[HSE06 hybrid DFT] Sn-doped t-ZrO2 (P42/nmc) with 3.12% cation substitution and 3.12% of O sites vacant, the vacancies left uncompensated, σ = 0, single SQS configuration, Zr31SnO62 (remark: not checked against measurements): mean optical permittivity = 5.03
[HSE06 on r2SCAN geometries] In-Ga-O in the amorphous phase (In:Ga at. ratio 1:5), Ga atom (bonded to 5 O; 3.59 Å from the defect) at interstitial H (charge +1; as a hydroxyl; nearest metals Ga at 2.3 Å, Ga at 2.6 Å, Ga at 2.6 Å, Ga at 2.7 Å and Ga at 2.9 Å) (remark: such values missed their lab check; a learned potential made the glass): quadrupole coupling C_Q of ⁷¹Ga = 18.1 MHz
[rev-vdW-DF2] CO on O-precovered Ru(0001) (5.9 O/nm²), lateral cell area: 1.02 nm²: net Bader charge on the adsorbate = -0.16 e, work function change on adsorption = 0.13 eV, highest harmonic wavenumber of the adsorbate = 1987 cm-1
[ωB97M-V without VV10//ωB97X-D3(BJ)] gaseous GaCl3(OH2), name: aquatrichlorogallium (remark: not checked against measurements): mean static electronic polarizability = 11.4 Å³
[r2SCAN-D4/SMD//B3LYP-D4] the aqueous oxidation of the Ge-Sn bond of GeF3-SnH3 (a cluster model of GeSn) by H2O2, 3 further explicit waters, etchant at 1 mol/L, multistep oxidation (remark: this method missed its lab check): Gibbs energy of the fourth transition state relative to the separated reactants (Sn-O forms and Sn-O breaks, 25 °C) = 57.5 kJ/mol, Gibbs energy of the fourth intermediate relative to the separated reactants (with the bond broken and nothing in its place, 25 °C) = 35.2 kJ/mol, Gibbs energy of the fifth transition state relative to the separated reactants (Ge-O forms and O-O breaks, 25 °C) = 52.3 kJ/mol, Gibbs energy of the product complex relative to the separated reactants (25 °C) = -366.5 kJ/mol
[PBEsol on r2SCAN+rVV10 geometries] rutile cell of 8 TiO2 formula units in which 1 Pb and 2 Ta occupy Ti sites, lowest-energy configuration found, relaxed to zero stress, space group Cm, parent rutile axes with a ≤ b (remark: not checked against measurements): mean Born effective charge of Ta along a = 6.35 e, mean Born effective charge of Ta along b = 6.35 e, mean Born effective charge of Ta along c = 8.32 e, mean Born effective charge of Ti along a = 5.18 e, mean Born effective charge of Ti along b = 5.18 e, mean Born effective charge of Ti along c = 6.13 e
[PBE0-D3(BJ)/SMD//B3LYP-D4 with no outer waters] aqueous conversion of [Ru(C10H12N2O8)(H2O)]⁻ (octahedral, doublet, ligand bound by 2 amine N and 3 carboxyl O) to [Ru(C10H12N2O8)(H2O)2]⁻ (octahedral, doublet, ligand bound by 2 amine N and 2 carboxyl O), balanced by liquid water; ligand, in any protonation state: ethylenediaminetetraacetate (remark: not checked against measurements): standard Gibbs energy change at 25 °C = 32.8 kJ/mol
[r2SCAN meta-GGA] S substituting for Ni at the Σ3 (111)[1-10] symmetric tilt grain boundary in fluorite NiSi2, one solute atom per 0.88 nm² (remark: not checked against measurements; the solute relaxes over 1 Å off that site): segregation energy from a substitutional site in bulk NiSi2 (negative if bound) (most stable site) = -2.46 eV
[HSE06 hybrid DFT] bixbyite In2O3, substitutional Ni impurity at the In site, charge 0, spin 1/2, on the In site with 6 O at a mean 2.18 Å, about Ci symmetry, nucleus: O with 1 Ni at 1.96 Å and 3 In at 2.19 to 2.25 Å, 1.96 Å from the atom with the most spin, mean of 2 alike: net p spin on the atom (in its PAW sphere) = -0.035 electrons
[scalar-relativistic r2SCAN] isolated system of one neutral rhenium atom and one neutral lead atom, pair energy minus the sum of the isolated-atom energies, lowest state found (remark: not checked against measurements): interaction energy (1 Å apart) = 355.9 eV, interaction energy (1.1 Å apart) = 228.3 eV
[PBE0-D3(BJ) on r2SCAN+rVV10 geometries] hydrogen-free silicon oxycarbide glass with 9 atomic percent carbon (simulated as Si42C10O64), reaction Si-C + NH3 → Si-NH2 + H-C of one molecule with one Si-C bond, for a single site chosen for its low-energy transition state, bond length 1.94 Å, the Si under attack bound to 3 O and 1 C and the departing C to 4 Si, Si–C–Si angles to the bond 106°, 110° and 114° (remark: the glass is a bond-switching model): calculated gap of the cell at Γ (before the molecule comes) = 7.16 eV, calculated gap of the cell at Γ (with the molecule beside it, before it reacts) = 7.25 eV, calculated gap of the cell at Γ (at the transition state) = 5.71 eV, calculated gap of the cell at Γ (in the product) = 6.98 eV
[r2SCAN+rVV10] Al(NMe2)3 adsorbed on bare anatase TiO2(101), coverage 0.86 × 10¹⁴ cm⁻², molecular state (remark: the gap nearly closes, so it's sensitive to the cell and method; at best metastable, as a reacted form is lower in r2SCAN+rVV10): deformation energy of the surface = 2.01 eV, deformation energy of the adsorbate = 3.11 eV, interaction energy of the deformed adsorbate and surface = -8.27 eV, nonlocal dispersion term of the adsorption energy = -0.87 eV